We ran hybrid DFT (HSE06) on interstitial hydrogen near the Si(001)/SiO₂ interface (model 2) (1.9 Å into the Si from interface 2, bonded to 2 Si at charge +1, bonded to 1 Si at charge -1, Fermi level at the VBM of Si, against H2 molecules) (remark: one site in one model; not checked against measurements) and found that its formation energy of the defect with charge q = +1 is 0.31 eV, its formation energy of the defect with charge q = 0 is 0.91 eV and its formation energy of the defect with charge q = -1 is 1.73 eV.
We ran HSE06 on r2SCAN geometries on an O atom (neighbours Ga at 1.86 Å (which has 4 O), Ga at 1.95 Å (5 O), Ga at 2.15 Å (5 O); 2.62 Å from the defect) at an O vacancy holding one H (charge 0; as H on metal; the missing O was bonded to 3 Ga; nearest metals Ga at 1.2 Å, Ga at 1.8 Å, Ga at 2.5 Å, Ga at 3.1 Å and Ga at 3.2 Å) in amorphous Ga₂O₃ (remark: a learned potential made the glass; this form is never the stable one in HSE06) and found that its Ns↑ − Ns↓ in the atom's PAW sphere is 0.006 electrons and its p component of the local spin magnetization in the PAW sphere is 0.071 electrons.
When Rh(cyclo[CH2CH2CHCHCH2CHCHCH]) adsorbed on Rh(111) precovered with 4.0 N per nm² (1.01 nm² cell) is calculated with rev-vdW-DF2, the net charge of the adsorbed species by Bader analysis is 0.64 e, the Δφ on adsorption is -1.69 eV and the highest harmonic wavenumber of the adsorbate is 3058 cm^-1.
We ran transition-state theory on HSE06//r2SCAN+rVV10 with r2SCAN+rVV10's prefactor on a single Mn adatom on bare AlN(10-10) (remark: the same calculation in r2SCAN+rVV10 missed its lab check on barriers) and found that its single-path hopping rate in the most favourable direction at 25 °C is 660000 s⁻¹, its single-path hopping rate in the most favourable direction at 100 °C is 1.4e+07 s⁻¹, its single-path hopping rate in the most favourable direction at 250 °C is 4.5e+08 s⁻¹ and its single-path hopping rate in the most favourable direction at 400 °C is 3.1e+09 s⁻¹.
We ran DFT (r2SCAN) on slip by 1/6[11-2] on (111) in InSb (F-43m) (in the glide set, beside an intrinsic fault, as in twinning) and found that its length of the slip vector, b is 2.676 angstrom.
When the reaction TeH(g) → Te(g) + H(g) is calculated with CCSD(T)//ωB97X-D3(BJ) (remark: not checked against measurements), the ΔE_diss(0 K) is 2.70 eV.
When AlMe2Cl adsorbed on α-cristobalite SiO2(101) with 4.9 Si-H per nm² (coverage 0.61 per nm², intact) is calculated with RPA+rSE@PBEsol//r2SCAN+rVV10 (remark: not checked against measurements; counts from the monomer, though the vapour can be largely dimers), the ΔE_ads (negative means binding) is -0.67 eV.
When an isolated pair of neutral Ga and In atoms (lowest electronic state found, classical scattering by the repulsive part of the potential, by centre-of-mass energy) is calculated with scalar-relativistic r2SCAN (remark: not checked against measurements), the cross section for momentum transfer at an energy of 100 eV is 4.46 Å², the cross section for momentum transfer at an energy of 300 eV is 2.88 Å², the cross section for momentum transfer at an energy of 1000 eV is 1.57 Å² and the cross section for momentum transfer at an energy of 3000 eV is 0.829 Å².
We ran r2SCAN+rVV10 on a surface Ir atom (bonded to 9 Ir, and to Ga of the adsorbate; level with the adsorbate-free surface's top heavy atom) beside intact adsorbed GaCl3 on bare Ir(111) (coverage 0.98 per nm²) (remark: at best metastable, as a reacted form is lower) and found that its lower end of the Ir–Ir bond-length range is 2.69 angstrom, its max. Ir-Ir bond distance is 2.78 angstrom and its d(Ir–Ga_ads) is 2.41 angstrom.
We ran transition-state theory on rev-vdW-DF2//r2SCAN+rVV10 on the reaction aniline → aniline* (which only swaps a proton with the surface) on amorphous HfO₂ with 6.7 OH/nm² (1.19 nm² supercell, gas pressure 10 Pa) (remark: this method missed its lab check on sticking probabilities; one patch of a glass that a learned potential made; other bonds change too; the saddle may be that of another motion; the step only swaps a proton, and leaves the molecule whole; with estimated vibrations) and found that its log10(k_rev/s⁻¹) at 250 °C is 2.0.
When the gas-phase dissociative electron attachment e⁻ + ZrCl3(NMe2) → ZrCl3 + NMe2⁻ is calculated with PBE0-D3(BJ)//ωB97X-D3(BJ) (remark: not checked against measurements), the thermochemical threshold Eth(0 K) is 3.37 eV.
We ran LAK on r2SCAN geometries on an O atom (bonded to 3 In and 1 Zn; 3.61 Å from the defect) at interstitial H (charge +1; as a hydroxyl; nearest metals Zn at 2.5 Å, Ga at 2.6 Å, In at 2.6 Å, Zn at 2.9 Å and In at 3.1 Å) in amorphous InGaZnO4 (cooled at 270 K/ps) (remark: such values missed their lab check; a learned potential made the glass) and found that its electric quadrupole coupling constant C_Q of the O-17 nucleus is 1.51 MHz.
We ran DFT (r2SCAN) on the Nb atom at the [12̄10]-axis symmetric tilt grain boundary on the (101̄2) plane of hcp Ru (Ru substitutional site, 3.4 Å off the boundary plane, 1 solute/0.69 nm²) (remark: this method missed its lab check) and found that its dopant or impurity segregation energy, bulk Ru substitutional site as zero (negative if trapped) is -0.16 eV.
When Si on Ti's site in tetragonal BaTiO3 (P4mm) is calculated with DD-RSH-CAM (remark: the perfect host is probably unstable at 0 K), the nearest-neighbour distance dNN of Si (neighbour: O), charge +2 is 1.64 angstrom, the off-center displacement of Si (charge state +2) is 0.52 angstrom, the nearest-neighbour distance dNN of Si (neighbour: O), charge 0 is 1.63 angstrom and the off-center displacement of Si (charge state 0) is 0.50 angstrom.
We ran DFT (r2SCAN) on a free-standing (001) slab, 0.78 nm thick, of tetragonal molybdenum disilicide (I4/mmm) (6 atomic layers thick, terminated on each side by Si 1.29 Å above the next Mo plane before relaxation, ordered top-side O adsorption at 9.7×10¹⁴ atoms/cm², [110] transport at 300 K) (remark: not checked against measurements; partly reconstructed from the ideal cut) and found that its ballistic conductance per unit width for a Fermi level shift of -0.2 eV is 4.34 G₀/nm, its ballistic conductance per unit width for a Fermi level shift of -0.1 eV is 3.46 G₀/nm, its ballistic conductance per unit width for a Fermi level shift of +0.1 eV is 2.94 G₀/nm and its ballistic conductance per unit width for a Fermi level shift of +0.2 eV is 3.75 G₀/nm.
When an Al atom (bonded to 3 C, and to O and Al of the surface) of intact adsorbed AlEt3 on Al₂O₃(0001) (α phase, clean surface) (surface concentration Γ = 0.73 nm⁻²) is calculated with PBEsol ΔSCF on r2SCAN+rVV10 geometries (remark: its lab check passed, but had no case like this; its calibration, in a metal, may not carry over; at best metastable, as a reacted form is lower), the Al 2p3/2 core-level binding energy (CLBE, from the surface's pre-adsorption vacuum level, aligned to one measured peak) is 78.24 eV.